Sr$_3$SiP$_4$ (space group Pnma, orthorhombic) by DFT (r2SCAN) -> hole effective mass along b 0.29 mₑ, effective mass of holes in the c direction 1.2 mₑ, m*$_h$,a 4.2 mₑ
TaSe$_2$ (space group Pm, monoclinic) by r2SCAN+rVV10 -> hole effective mass along b 0.60 mₑ, m*$_h$,a 2.3 mₑ, hole effective mass perpendicular to the ab plane 7.1 mₑ
BeSiAsP (space group Cc, monoclinic) by DFT (r2SCAN) -> hole mass 12° off the c-axis 0.27 mₑ, hole effective mass along b 0.46 mₑ, effective mass of holes at 12° to the bc-plane normal 0.69 mₑ
CsH$_3$ (space group Cmcm, orthorhombic) by DFT (r2SCAN) -> effective mass of holes in the c direction 0.79 mₑ, m*$_h$,a 3.8 mₑ, hole effective mass along b 6.5 mₑ
C$_{18}$H$_{20}$MnN$_4$O$_8$ (space group P-1, triclinic) by r2SCAN+rVV10 -> m* of holes at 11° from the normal to (001) 24 mₑ
CsGdNiO$_3$ (space group Cmcm, orthorhombic) by r2SCAN+U -> effective mass of holes in the c direction 3.3 mₑ, m*$_h$,a 5.1 mₑ, hole effective mass along b 30 mₑ
C$_9$H$_4$Cl$_3$IO (space group P-1, triclinic) by r2SCAN+rVV10 -> m$_h$ at 2° to [100] 1.5 mₑ, m* of holes at 9° from the normal to (001) 7.1 mₑ, hole effective mass m$_h$* at 9° from [010] 19 mₑ
AgCrSnCl$_6$ (space group P312, trigonal) by r2SCAN+U+rVV10 -> hole effective mass in the ab plane 1.4 mₑ, effective mass of holes in the c direction 1.2 mₑ
Rb2RhF5 (space group P4/mmm) by DFT (r2SCAN) -> hole effective mass in the ab plane 17 mₑ, effective mass of holes in the c direction 11 mₑ
Ba$_4$FeRh$_2$O$_9$ (space group P321, trigonal) by r2SCAN+U -> effective mass of holes in the c direction 2.8 mₑ
LiTlUTe3 (space group Cmcm) by r2SCAN+rVV10 -> m*$_h$,a 1.4 mₑ, effective mass of holes in the c direction 2.2 mₑ, hole effective mass along b 2.4 mₑ
Na3NdEr2Te6 (space group C2/m) by r2SCAN+rVV10 -> m*$_h$,a 0.38 mₑ, hole effective mass along b 0.38 mₑ, hole effective mass perpendicular to the ab plane 2.3 mₑ
Tl$_2$Mn$_2$TiSe$_4$ (space group C2/m, monoclinic) by DFT (r2SCAN) -> hole effective mass along b 0.90 mₑ, effective mass of holes at an angle of 24° to [101] 8.2 mₑ
Ca$_3$CuRhO$_6$ (space group C2/c, monoclinic) by DFT (r2SCAN) -> effective mass of holes at 42° to the bc-plane normal 3.6 mₑ, hole effective mass along b 3.9 mₑ, hole mass 42° off the c-axis 11 mₑ
BaAu$_2$GeSeS$_3$ (space group P1, triclinic) by r2SCAN+rVV10 -> effective mass of holes at an angle of 2° to [1−1−1] 0.31 mₑ, effective mass of holes at an angle of 5° to [01−1] 0.49 mₑ, m$_h$ at 7° to [100] 1.7 mₑ
NaTiF$_4$ (space group Pbcn, orthorhombic) by r2SCAN+U -> hole effective mass along b 9.4 mₑ
RuBrCl$_5$ (space group C2/c, monoclinic) by r2SCAN+rVV10 -> effective mass of holes in the c direction 1.4 mₑ, hole effective mass along b 3.4 mₑ, m$_h$* normal to the bc plane 32 mₑ
PtO$_2$ (space group P6$_3$mc, hexagonal) by r2SCAN+rVV10 -> hole effective mass in the ab plane 4.0 mₑ, effective mass of holes in the c direction 4.4 mₑ
SrCaU$_2$O$_8$ (space group R-3m, rhombohedral) by DFT (r2SCAN) -> hole effective mass in the ab plane 1.6 mₑ, effective mass of holes in the c direction 5.0 mₑ
BiO2 (space group C2/c) by DFT (r2SCAN) -> m* of holes at 3° from the normal to (001) 1.7 mₑ, hole effective mass along b 5.3 mₑ, m$_h$ at 3° to [100] 5.3 mₑ
Cs$_3$SrMn$_2$Cl$_9$ (space group P-3m1, trigonal) by r2SCAN+U+rVV10 -> hole effective mass in the ab plane 6.6 mₑ, effective mass of holes in the c direction 20 mₑ
KCaMnCl$_5$ (space group C2/c, monoclinic) by r2SCAN+U+rVV10 -> m$_h$ at 8° to [100] 1.9 mₑ, hole effective mass along b 3.9 mₑ, m* of holes at 8° from the normal to (001) 4.4 mₑ
Cs$_2$CaRuH$_6$ (space group P-3m1, trigonal) by DFT (r2SCAN) -> hole effective mass in the ab plane 6.7 mₑ, effective mass of holes in the c direction 6.3 mₑ
RbPuSn$_2$F$_8$ (space group P2/m, monoclinic) by r2SCAN+rVV10 -> hole effective mass along b 39 mₑ